Within DFT (PBE), Mo2Cu [P-3m1] (lattice parameters set to Co2Cu values) is found to have a density of electronic states g(E) within roughly 0.4 eV on either side of the Fermi level of 0.771 states/eV per atom.
ReMoTe4 [Pm] was studied in rVV10, where its density of electronic states g(E) within roughly 0.4 eV on either side of the Fermi level equals 0.484 states/eV per atom.
NbRu4MoC6 [P-6m2] (uniaxial [0001] strain of +1.5%) was studied in revTPSS, where its density of electronic states g(E) within roughly 0.4 eV on either side of the Fermi level equals 0.522 states/eV per atom.
TaNbVN3 [P3m1] was studied in DFT (r2SCAN), where its density of electronic states g(E) within roughly 0.4 eV on either side of the Fermi level equals 0.116 states/eV per atom.